First-principles data

When Zr(NMe2)4 adsorbed on α-quartz SiO2(0001) with 9.7 geminal silanols per nm² (coverage 0.70 per nm², reacted: ZrC8H25N4 (with H from the surface, on O)) is calculated with HSE06-D3//r2SCAN+rVV10 (remark: the same calculation in r2SCAN+rVV10 missed its lab check; other products may be lower), the reactive adsorption energy from the gas (negative if exothermic) is -2.05 eV.
We ran rev-vdW-DF2//r2SCAN+rVV10 on SiMe3Cl adsorbed on bare Si(100), with buckled dimers (p(2×2)) (coverage 0.85 per nm², reacted: split into SiC3H9 (on Si) and Cl (on Si), 1 Si-Cl bond opened) (remark: the same calculation in r2SCAN+rVV10 missed its lab check; other products may be lower) and found that its reactive adsorption energy from the gas (negative if exothermic) is -2.18 eV.